First-principles data

formula  symmetry  case  theory  result
Cd₅CaAs₄  P-3m1, no. 164  cell parameters taken from CaMg₅As₄  PBEsol  density of states within about 0.2 eV of the Fermi energy 0.156 states/eV per atom
PbSi₆C  P3m1, no. 156  -  HSE06  minimum optical phonon frequency ω_min at the Γ point (imaginary modes negative) 36.44 cm-1